An aluminum-for-germanium substitution (Al(Ge)) in alpha-quartz germanium oxide (space group P3121) (charge +1, spin 1, about C2 symmetry, nucleus: O with 1 Al at 1.84 Å and 1 Ge at 1.86 Å, with the most spin, mean of 2 alike) was studied in r²SCAN on HSE06 geometries, where its ¹⁷O quadrupole coupling constant equals -10.9 MHz and its spin-up minus spin-down electron count in the atom's Voronoi cell equals 0.743 electrons.

A Zr atom (bonded to 5 O at 2.03 to 2.33 Å and 1 H at 2.11 Å; bonded to the added H; 3.0 Å into the orthorhombic Hf0.5Zr0.5O2 from the electrode's outer plane that the polarization points away from) at interstitial H (1.5 Å into the orthorhombic Hf0.5Zr0.5O2 from the electrode's outer plane that the polarization points away from) in a stack of orthorhombic Hf0.5Zr0.5O2 capacitor with W(001) electrodes was studied in PBEsol ΔSCF on r²SCAN geometries (remark: atoms' shifts narrowly missed their lab check; one small model of the interface; a final state screened by an electron from the metal, up to 1 eV under the poorly screened one; the oxide's binding energies are probably too high), where its Fermi-referenced Zr 3d binding energy of the solid minus the vacuum-referenced value for ZrF4 gas equals -9.50 eV.

Within ωB97M-V/SMD//B3LYP-D4, the second intermediate in the aqueous cleavage of the Si-N bond of Si(NH2)2(OH)-N(SiH3)2 (a cluster model of silicon nitride) by two HF (3 further explicit waters, etchant at 1 mol/L, its parts already together, associative path; at this point: adduct) is found to have a Wiberg bond index of the Si–N bond to the leaving group of 0.69, an intrinsic atomic orbital partial charge on the central silicon atom of 1.85 e, an IAO charge on the leaving N of -1.35 e and a WBI of the newly formed Si–F bond of 0.59.

A surface Ge atom (bonded to 3 Ge, and to S of the adsorbate; 0.7 Å below the adsorbate-free surface's top heavy atom) beside intact adsorbed MeSH on bare Ge(100), with buckled dimers (p(2×2)) (coverage 0.78 per nm²) was studied in r²SCAN+rVV10, where its shortest Ge–Ge bond length equals 2.47 Å, its maximum Ge–Ge bond length equals 2.56 Å and its surface–adsorbate Ge–S bond length equals 2.45 Å.

Within harmonic transition-state theory on rev-vdW-DF2, the surface reaction CH2CH(CH2)O_ads → CH2CH(CH)O_ads + H_ads on single-crystal Ir(100) (remark: this method missed its lab check on barriers) is found to have a log10 of the forward rate constant in s⁻¹ at 200 °C of 7.9, a log10 of the forward rate constant in s⁻¹ at 300 °C of 8.8, a log10 of the forward rate constant in s⁻¹ at 400 °C of 9.5 and a common logarithm of the rate constant of the back reaction in s⁻¹ per site, at 300 °C and unit coverages of 7.2.

[V(C6H5O7)(H2O)3]⁰(aq) (octahedral, triplet, ligand bound by 1 alcohol O and 2 carboxyl O, protonated at carboxyl O; ligand, in any protonation state: citrate) was studied in B3LYP-D4/C-PCM with no outer waters, where its oxygen–hydrogen bond length for the most positive hydrogen equals 0.972 Å, its zero-point energy equals 506.5 kJ/mol and its coordination number of V equals 6.

Within rev-vdW-DF2, the band of the antisymmetric Hf-N stretch of N bonded to two C and Hf (mixed with the rock of CH3 bonded to N; symmetric N-C stretch of CH3 bonded to N; one mode per cell) at the reacting site after the step Zn-O-H* + Hf(NMe2)4 → Zn-O-Hf(NMe2)3* + HNMe2 (earlier: ZnMe2 binds at O-H and loses Me as CH4, then H2O replaces the grafted group's Me with OH, releasing CH4) on α-cristobalite SiO2(101) with 4.9 single silanols per nm² (1.6 nm² cell) (remark: such values missed their lab check in r2SCAN+rVV10; the product may have lower forms) is found to have a ν̃_harm of 527 1/cm.

Within optB86b-vdW on r²SCAN geometries, antimony impurity atoms dissolved in AuAl2 (purple gold) (space group Fm-3m) (rich limits from the elemental reference phases or the onset of spontaneous vacancy formation, neglecting secondary compound phases) (remark: the same calculation in r2SCAN missed its lab check) is found to have a Q (V_Al mechanism, equilibrium, Au-rich, from the most stable site) of 1.51 eV and an equilibrium activation energy for diffusion by the Al vacancy mechanism, relative to its most stable site (Al-rich limit) of 2.78 eV.

Within r²SCAN+rVV10, a single Sn adatom on the Zn(0001) surface (remark: this method missed its lab check on barriers) is found to have an Ea for hopping along the fast-diffusion direction of 0.071 eV.

Within r²SCAN-D4//ωB97X-D3(BJ), the gas-phase oxidative addition Ir(EtCp)(CO) + SiH2Cl2 → IrH(SiHCl2)(EtCp)(CO) (remark: the same calculation in ωB97M-V missed its lab check on activation energies; part of the path wasn't followed, so the barrier may be higher; a lower saddle may exist; strong spin-orbit coupling is left out) is found to have an activation enthalpy ΔH‡ at 298 K relative to the separated reactants, triplet path of -29.2 kJ/mol.

Within r²SCAN, an added Ir atom in MoC (space group P-6m2) (having taken the site of one C, which it pushed off) is found to have an Ir Bader charge of -0.51 e, a μ(Ir) of 0 μB, a relaxation volume of 20.2 Å^3, a shortest Ir-C interatomic distance of 2.07 Å and a shortest Ir-Mo interatomic distance of 2.29 Å.

gaseous Mo(NtBu)Cl (name: (tert-butylimido)chloromolybdenum) was studied in G0W0@ωB97X-D3(BJ)//ωB97X-D3(BJ) (remark: not checked against measurements), where its EB of occupied level 13 (numbered from the HOMO, degenerate levels grouped) equals 15.9 eV, its EB of occupied level 14 (numbered from the HOMO, degenerate levels grouped) equals 18.1 eV, its EB of occupied level 15 (numbered from the HOMO, degenerate levels grouped) equals 22.7 eV, its EB of occupied level 16 (numbered from the HOMO, degenerate levels grouped) equals 23.2 eV, its EB of occupied level 17 (numbered from the HOMO, degenerate levels grouped) equals 23.8 eV and its EB of occupied level 18 (numbered from the HOMO, degenerate levels grouped) equals 27.1 eV.

Within r²SCAN, interstitial Pd in cubic Sc2O3 (space group Ia-3) (in the lowest form on its migration path) (remark: a rival form or path lies close; not checked against measurements) is found to have a lowest eigenvalue of the elastic dipole tensor in charge state 0 (positive for lattice expansion) of 6.8 eV, a middle principal value of the elastic dipole tensor Pij at q = 0 (positive = expands the crystal) of 21.2 eV and a largest eigenvalue of the defect force-dipole tensor at charge 0 (positive when the defect expands the lattice) of 21.2 eV.

An H atom (neighbours Ga at 1.57 Å (which has 3 O), In at 2.17 Å (5 O); nearest O at 2.54 and 2.72 Å) at an O vacancy with one H 3.6 Å away (charge 0; as H on metal; the missing O was bonded to 1 In, 2 Ga and 1 Zn; the metals nearest to the vacant site are Ga at 1.8 Å, Zn at 2.7 Å, Ga at 3.0 Å, Ga at 3.4 Å and Ga at 3.7 Å) in amorphous InGaZnO4 of low density (4.75 g/cm³) was studied in LAK on r²SCAN geometries (remark: not checked against measurements; a learned potential made the glass; this form is never the stable one in HSE06), where its ¹H a_iso equals 9.3 MHz, its smallest-magnitude eigenvalue of the ¹H hyperfine matrix equals 8.0 MHz, its intermediate-magnitude principal value of the ¹H hyperfine tensor equals 8.3 MHz and its largest-magnitude eigenvalue of the ¹H hyperfine matrix equals 11.5 MHz.

Within G0W0@ωB97X-D3(BJ)//ωB97X-D3(BJ), gaseous SiMe (name: methylsilicon) (remark: not checked against measurements) is found to have an EB of occupied level 7 (numbered from the HOMO, degenerate levels grouped) of 15.4 eV and an EB of occupied level 8 (numbered from the HOMO, degenerate levels grouped) of 22.7 eV.

Within HISS, N on C's site with added H near the interface of nitrided SiO2 on the polar faces of 4H-SiC (nitrided SiO2/4H-SiC interface 1 (Si face, (0001)), 6.4 Å into the 4H-SiC) (remark: one site in one model; its depth differs with its charge; the same calculation in HSE06 missed its lab check) is found to have a (+2/0) charge transition level above the VBM of 4H-SiC of 1.47 eV.

A gallium-for-zinc substitution (Ga(Zn)) in sphalerite zinc(II) selenide (defect charge +1, concentration 1e20 cm⁻³, carrier-phonon scattering not included) was studied in HSE06 (partly with r²SCAN force constants) + T-matrix and Boltzmann transport (remark: the same calculation in r2SCAN missed its lab check on dopants that give free carriers; the defect's scattering is probably a little low), where its average phonon-defect scattering rate at 0.5 THz due to force-constant changes only equals 0.0073 ns⁻¹, its average phonon-defect scattering rate at 1 THz due to force-constant changes only equals 0.12 ns⁻¹, its average phonon-defect scattering rate at 1.5 THz due to force-constant changes only equals 1.3 ns⁻¹, its average phonon-defect scattering rate at 2 THz due to force-constant changes only equals 14 ns⁻¹ and its average phonon-defect scattering rate at 3 THz due to force-constant changes only equals 29 ns⁻¹.

Within r²SCAN, an O atom (bonded to 2 Ga and 1 Zn; 2.79 Å from the defect) at an O vacancy (charge +2; the missing O was bonded to 2 In and 1 Ga; nearest metals In at 2.3 Å, In at 2.3 Å, Ga at 3.2 Å, Ga at 3.3 Å and Ga at 3.3 Å) in amorphous phase of In-Ga-Zn-O with 1:1:2 cation stoichiometry (remark: not checked against measurements; a learned potential made the glass; includes a lasting rearrangement of the glass; without the cell's charged background, about 0.2 eV higher per unit of positive charge; with the core hole its sign may differ) is found to have an O 1s XPS binding energy shift (initial-state approximation) referenced to the mean of all O sites in the defect-free film of -0.07 eV and a change in the atom's initial-state O 1s binding energy on introducing the defect of -0.15 eV.

Within HISS, substitutional F at the O site in a-InGaZnO with In:Ga:Zn = 10:1:1 (at the position of a host O atom formerly bound to In (2.07 Å), In (2.10 Å) and In (2.16 Å)) (remark: a learned potential made the glass; not checked against measurements; one site in one model) is found to have a Fermi level, counted upwards from the conduction band minimum, at which the ion takes two electrons and parts into a neutral O vacancy and a distant ion (charge +1) of 0.71 eV.

Within ωB97M-V/C-PCM//B3LYP-D4, the aqueous oxidation of the Ge-Ge bond of GeH3-GeH3 (a cluster model of germanium) by H2O2 with HF (3 extra explicit H2O, preassociated etchant at 1 mol/L, concerted oxidation) (remark: this method missed its lab check) is found to have a ΔGRC relative to isolated reactants (T = 25 °C) of 41.2 kJ/mol and a Gibbs free energy change from the separated reactants to the product complex at 25 °C of -328.1 kJ/mol.

Within PBEsol (partly with r²SCAN force constants) + T-matrix, an antimony-for-gallium substitution (Sb(Ga)) in wurtzite gallium(III) nitride (defect charge +1, spin magnetic moment 1 μB) (remark: not checked against measurements; the defect's scattering is probably a little low; a charged defect's resonance can depend on the cell's size; leaves out scattering by the defect's spin or reorientation) is found to have a ν_res, lowest resonant scattering frequency of phonons, sharp or broad, from phase shifts of 2.3 THz.

The etch step Cl(g) → Cl (on the site's own Ge), with none of the surface's bonds parted, though Ge-Ge is stretched to 3.0 Å (the first reaction of Cl• near the Ge-Si dimer bond of (*Ge)2(*SiCl)GeCl) on Si0.5Ge0.5(100)-(2×1) surface, each dimer atom capped by one Cl (one Ge whose initial neighbour distances are Cl 2.16, Ge 2.44, Ge 2.45, Si 2.47 Å, in a 1.22 nm² cell) was studied in rev-vdW-DF2//r²SCAN+rVV10 (remark: r2SCAN+rVV10 missed its lab check on barriers; a structure isn't fully relaxed; another bond may react more easily; its electronic state is in doubt; one random arrangement of the alloy; semilocal DFT tends to lower or remove radicals' barriers; the etchant has already bound at the start; the saddle covers only part of the step; the saddle may be that of another motion), where its activation energy of the reverse reaction equals 0.08 eV.

Within r²SCAN+rVV10, the band of the bend of OH bonded to two Al (mixed with the Al-O stretch of OH bonded to two Al; the 3rd highest in wavenumber of 4 such; 2 modes per cell) at the reacting site after the step O-H* + Hf(MeCp)2Me(OMe) → O-Hf(MeCp)2(OMe)* + CH4 on hydroxylated α-Al2O3(0001), with 15.3 bridging OH per nm² (1.4 nm² cell) (remark: such values missed their lab check in r2SCAN+rVV10; the product may have lower forms; less sure, as it couples to atoms that were held) is found to have a harmonic frequency ω of the band's lowest-frequency mode of 678 1/cm and a max. harmonic freq. in the band of 690 1/cm.

Within rev-vdW-DF2, PH* → H* + P* on Al/Ru-terminated RuAl(110) (remark: this method missed its lab check) is found to have a forward barrier Ea,fwd, referenced to the adsorbed reactant of 0.31 eV.